r2SCAN with semicore states gives a Ga atom (bonded to 5 O at 1.83 to 2.18 Å) in InGaZnO4 quenched into the amorphous state at 3 K ps⁻¹ (non-defective cell, melt-quench realization 5) (remark: such values missed their lab check; a learned potential made the glass) a nuclear quadrupole coupling constant C_Q of ⁷¹Ga of 13.9 MHz.
DD-PBE0 on HSE06 geometries predicts that an O interstitial in quartz (SiO2) [P3221] (+1 charge state, S = 1/2, symmetry close to C1) has a N↑ − N↓ summed over all O atoms of 1.01 electrons and a N↑ − N↓ summed over all Si atoms of -0.01 electrons.